First-principles data

RbNaHfF6 [Pna21]
functional: r2SCAN
density: 4.34 g/cm³
energy above competing phases: 7 meV/atom
cohesive energy: 5.17 eV/atom

trigonal Nb₃TiNa₅O₁₂ [#143]
functional: HSE06
computed band gap: 4.00 eV

monoclinic Si₄OCl₄ [#10]
functional: r²SCAN+D4
magnetic moment: 0.00 μB per atom

rhombohedral PbNa₄RbSb [#160]
functional: r2SCAN
computed band gap: 0.00 eV

tetragonal CuKI₂ [#140]
functional: r²SCAN, of the electrons alone
birefringence: 0.166
refractive index: 2.070

rhombohedral InBiSe₃ [#160]
functional: r²SCAN with spin-orbit coupling
linear coefficient of the valence edge's spin splitting in r2SCAN: 1.00 eV Å
valley splitting of the valence edge in r2SCAN: 0.000 meV

B2TeO6 [R-3]
functional: r²SCAN+rVV10
magnetic moment: 0.00 μB per atom

OsPS [P21/c]
functional: HSE06
computed band gap: 1.67 eV

Zr6TcTe2 [P-62m]
functional: anisotropic Eliashberg theory in PBEsol
superconducting temperature by anisotropic Eliashberg theory: 6.4 K

tetragonal ordered Cs₀.₅Li₀.₅Br [#122]
functional: r2SCAN
magnetic moment: 0.00 μB per atom

tetragonal Sn₃ZnPt₃Mg₂ [#119]
functional: r²SCAN+rVV10
share of sunlight that a flat surface absorbs: 23 %

triclinic HfHg₂Cl₆ [#2]
functional: HSE06+D3
volume: 26.4 Å³ per atom

cubic Cd₂MgCa [#225]
functional: r2SCAN
formation energy: -0.28 eV per atom

monoclinic ZrHg₃Te₂Br₆ [#14]
functional: r²SCAN+rVV10
density: 6.00 g/cm³
energy above competing phases: -19 meV/atom
cohesive energy: 2.76 eV/atom

tetragonal In₂HgLu [#123]
functional: r2SCAN
magnetic moment: 0.00 μB per atom

tetragonal MoLiCsSe₄ [#82]
functional: r²SCAN+rVV10
volume: 30.4 Å³ per atom

monoclinic ThRaTe₄ [#4]
functional: r²SCAN+rVV10
magnetic moment: 0.00 μB per atom

tetragonal Sn₁₇Pd₁₇Hf₁₆Li₄ [#82], element: Sn
functional: r²SCAN, calibrated
isomer shift of ¹¹⁹Sn: 1.49 mm/s

trigonal MoSe₂ [#157]
functional: HSE06, on the structure from r²SCAN+rVV10
electronic permittivity in HSE06: 16.16
experiment: MoSe2 (2H, P63/mmc): electronic permittivity 17.1 (in the basal plane, infrared reflectivity)

rhombohedral SnNiS₂Br₂ [#166]
functional: r²SCAN+rVV10
volume: 23.3 Å³ per atom

rhombohedral HoKS₂ [#166]
functional: r²SCAN+rVV10
formation energy: -2.21 eV per atom

triclinic LiBr₃·2H₂O [#1]
functional: r²SCAN+rVV10
formation energy: -0.98 eV per atom

tetragonal SnSr₃Te₄ [#139], gap: HSE06, wavelength: 589, thickness: 500
functional: r²SCAN with independent particles and HSE06's gap
spread of the onset of absorption between polarisations: 1.33 eV
absorption coefficient at 589 nm: 56.04 per μm
limiting solar efficiency of a film 500 nm thick: 33.0 %
electronic permittivity by independent particles: 9.15

hexagonal BiBr [#194]
functional: r²SCAN+rVV10
magnetic moment: 0.00 μB per atom